Calculated properties

formula & space group & method & enthalpy of formation [eV/atom] \\
\hline
Ti3Co2Cu3 & P-62m & PBEsol & -0.23 \\